According to r2SCAN, an O atom (bonded to 1 In and 2 Ga; 3.57 Å from the defect) at interstitial H (charge +1; as a hydroxyl; nearest metals Ga at 2.5 Å, In at 2.6 Å, In at 2.8 Å, In at 2.8 Å and In at 3.1 Å) in amorphous In-Ga-Zn-O (In:Ga:Zn = 2:3:1) (remark: such values missed their lab check; a learned potential made the glass) has a ¹⁷O quadrupolar coupling constant C_Q of 5.99 MHz and a ηQ of 0.19.